crystal, case, theory, remark, Si–Cl distance (attacked atom to the molecule's Cl) [Å]
organosilicate glass (SiCOH) with two methyl groups to three Si (modelled as Si27C18O45H54), "reaction Si-CH3 + HCl → Si-Cl + CH4 of one molecule with one Si-CH3 bond, at one 1.84 Å bond picked for a low transition state, with the attacked Si bonded to 3 O and 1 C, and the leaving C to 3 H and 1 Si at angles of 109°, 112° and 112° to the bond, in the product", r²SCAN+rVV10, the glass is a bond-switching model, 2.04